## CaScCuSe3 [P21/m]
HSE06 results
Sc–neighbour distance averaged over the 6 closest atoms: 2.718 Å